Calculated properties

AM05 predicts that L21 Fe2TiGe (remark: doubtful: the gap is so narrow that the bands may be crossed or inverted) has a calculated Eg of 0.08 eV.
HISS predicts that Mo2WNb (space group Fm-3m, #225) (lattice fixed to that of NbWCr2) has a calculated Eg of 0.00 eV.
r²SCAN+rVV10 gives 4Hb-TaS2 (+1.5% biaxial strain parallel to (0001), zero out-of-plane strain) a calculated Eg of 0.00 eV.
HSEsol gives Rb3IrH6 (space group Fm-3m) (at 3 GPa) a calculated Eg of 4.73 eV.
HISS predicts that MnAu2Ga (space group Pmmm) has a calculated Eg of 0.00 eV.
r²SCAN-L predicts that Al3GaAsSb3 (space group P3m1, #156) ((10-10) in-plane biaxial strain of -1%) has a calculated Eg of 0.00 eV.
HSE06 predicts that Al3GaP3As (space group Pm, #6) has a calculated Eg of 2.04 eV.
PBEsol gives GaAlRh2Fe2Ti2 (space group P-4m2, #115) a calculated Eg of 0.00 eV.
HSE06 predicts that 87R-SiC (space group R3m, #160) (+2.4% biaxial strain parallel to (0001), zero out-of-plane strain) has a calculated Eg of 2.77 eV. In experiments on unstrained SiC (4H, P63mc), the band gap is 3.2 eV (300 K).
GW (G0W0 from HSE06) gives Zn5MgS4Se2 (space group P3m1, #156) (at 3 GPa) a calculated Eg of 3.45 eV.
r²SCANh gives C3Si (space group Pmma, #51) a calculated Eg of 1.34 eV.
LDA gives C4N5S3 (space group P-1, #2) (+2% biaxial strain parallel to (100), zero out-of-plane strain) a calculated Eg of 0.00 eV.